crystal & functional & minimum optical phonon frequency ω$_{min}$ at the Γ point (imaginary modes negative) [cm-1] \\
\hline
fluorite-type AuAl$_2$ & r2SCAN meta-GGA & 230.4 \\